- cubic AlSb (aluminum antimonide) (space group F-43m), oxygen substituting for antimony, q = +1, O displaced from the lattice site after relaxation: r2SCAN meta-GGA distance r(O–Al) to the 2 nearest Al atoms adjacent to O or to its site before relaxation 1.74 Å, longitudinal force constant between O and each of the 2 nearest Al atoms neighboring it or its starting site 16.9 eV/Å², distance r(O–Al) to the 3rd–4th nearest Al (counting atoms neighbouring O or its initial position) 3.83 Å, longitudinal spring constant between oxygen and its 3rd through 4th nearest aluminum atoms among the neighbors of its relaxed and initial positions -0.5 eV/Å²